DFT results

formula, symmetry, case, method, remark, ΔE_f [eV]
ZnAl2SnO6, "R3, No. 146", "neutral oxygen vacancy (site 1 of 2), relative to the pure elements, supercell of 40 atoms", hybrid DFT (HSE06), doubtful: it includes the strain energy of another functional's geometry, 5.53